[mBJ] tetragonal CaAl2ZrO6 (P4/mmm, No. 123): calculated band gap = 2.6 eV
[r²SCAN] monoclinic SrCaY2O8 (Cm, No. 8): average volume per atom = 14 Å^3/atom
[HSE06] CsSrBi (P4/nmm), at 3 GPa: average volume per atom = 44 Å^3/atom
[PET-OMat-S+D3(BJ) (machine-learned potential)] monoclinic Rb2LaSbTe3S (Pm, No. 6): formation enthalpy = -1.1 eV atom⁻¹